formula  space group  theory  result  measured
2H-WS2  -  r2SCAN+D4  theoretical density 7.53 g/cm3; energy relative to competing phases -921 meV/atom  density 7.6 g/cm³ (hexagonal, 298 K)
Cr2GeTe3  P-3, trigonal  r2SCAN+rVV10  theoretical density 6.21 g/cm3; energy relative to competing phases 35 meV/atom; cohesive energy of the solid 3.52 eV per atom; density of states at the Fermi energy 0.23 per eV per atom  -
MgAlPO  Pnma, orthorhombic  r2SCAN+rVV10  theoretical density 2.72 g/cm3; energy relative to competing phases 86 meV/atom; cohesive energy of the solid 4.78 eV per atom  -
Fe4CoRh3  Im-3m, cubic  r²SCAN  theoretical density 9.43 g/cm3; energy relative to competing phases 25 meV/atom; cohesive energy of the solid 5.17 eV per atom; density of states at the Fermi energy 0.80 per eV per atom  -
high-pressure clinoenstatite (MgSiO3)  -  r²SCAN  theoretical density 3.30 g/cm3; energy relative to competing phases 9 meV/atom; cohesive energy of the solid 6.04 eV per atom  MgSiO3 (enstatite, Pbca): density 3.25 g/cm³
ZrRh2Pt5Al4  I4/mmm  r²SCAN  theoretical density 13.07 g/cm3; energy relative to competing phases 27 meV/atom; cohesive energy of the solid 6.05 eV per atom; density of states at the Fermi energy 0.13 per eV per atom  -
Mg2Ti2Se5  C2/m, monoclinic  r2SCAN+rVV10  theoretical density 4.81 g/cm3; energy relative to competing phases 35 meV/atom; cohesive energy of the solid 4.38 eV per atom; density of states at the Fermi energy 0.15 per eV per atom  -
MgSe  Pnma  r²SCAN  theoretical density 3.19 g/cm3; cohesive energy of the solid 3.53 eV per atom  MgSe (phase not stated): cohesive energy 662 kJ/mol (heats of formation); MgSe (rock salt, Fm-3m): density 4.2 g/cm³